| formula | case | theory | result |
|---|---|---|---|
| transition state of the gas-phase protolysis Ni(CH2CHCH2)Cp + PH3 → Ni(PH2)Cp + CH3CHCH2 | triplet PES | ωB97X-D3(BJ) | magnitude of ν_imag 1356 1/cm; Hirshfeld charge of the first reactant fragment -0.03 e; Nα − Nβ on the first reactant fragment 1.81 |
| activated complex through which BBr2CH3 and Al(CH3)3 exchange ligands in the gas phase to form BBr(CH3)2 and Al(CH3)2Br | along the singlet reaction coordinate | ωB97X-D3(BJ) | magnitude of ν_imag 237 1/cm; Hirshfeld charge of the first reactant fragment 0.14 e |
| transition state of the gas-phase protolysis TaH3Cp2 + HBr → TaH2Cp2Br + H2 | along the singlet reaction coordinate | ωB97X-D3(BJ) | magnitude of ν_imag 493 1/cm; r_Ta–H (extra reactant–reactant bond) 2.62 Å; bond order (Mayer) of the additional Ta···H bonding interaction between the reactants 0.14; Hirshfeld charge of the first reactant fragment 0.51 e |
| first transition state in the aqueous cleavage of the Ti-N bond of Ti(OH)3-NHTi(OH)3 (a cluster model of the oxidised surface of a nitride of Ti) by Cl⁻ | 3 further explicit waters, etchant at 1 mol/L, a path on which the metal first binds the new group; at this point: Ti-Cl forms | B3LYP-D4/C-PCM | magnitude of the imaginary frequency ν‡ 36 1/cm; bond angle between the attacking and departing groups 77 ° |
| the transition state of the gas-phase reaction SiCl3(CH2CH2CH3) + Si(OH)(OSiH3)3 → SiCl2(OH)(CH2CH2CH3) + SiCl(OSiH3)3 | singlet path; second reactant: a molecular model of a lone silanol; surface modeled: silica | ωB97X-D3(BJ) | magnitude of ν_imag 22 1/cm |
| activated complex through which Co(CH2CHCH2)(CO)3 and TiCl4 exchange ligands in the gas phase to form CoCl(CO)3 and Ti(CH2CHCH2)Cl3 | singlet channel, step 2 out of 2 | ωB97X-D3(BJ) | magnitude of ν_imag 38 1/cm; Hirshfeld charge of the first reactant fragment 0.29 e |
| transition state of the gas-phase ligand exchange Ir(acac)(CO)2 + AlH(CH3)2 → IrH(CO)2 + Al(acac)(CH3)2 | singlet path, step 2 of 2; acac: acetylacetonate | ωB97X-D3(BJ) | magnitude of ν_imag 76 1/cm; r_Ir–Al (extra reactant–reactant bond) 2.61 Å; bond order (Mayer) of the additional Ir···Al bonding interaction between the reactants 0.41; Hirshfeld charge of the first reactant fragment 0.09 e |
| activated complex through which MoOCl4 and In(CH3)3 exchange ligands in the gas phase to form MoO(CH3)Cl3 and In(CH3)2Cl | along the singlet reaction coordinate | ωB97X-D3(BJ) | magnitude of ν_imag 77 1/cm; Hirshfeld charge of the first reactant fragment 0.12 e |